Task: estimate the RPBE on r²SCAN+rVV10 geometries result for a zero-bias junction of FE HfO$_2$(001) (Pca2_1) with N-terminated NbN(111) on both sides (single-domain slab with 8 cation planes, rock-salt-structured NbN strained to match it, abrupt contacts, P = 0 for cubic fluorite) (remark: the same calculation in HSE06 missed its lab check; an electrode reconstructed).
Answer: hole barrier (interface that the polarization points toward) 0.56 eV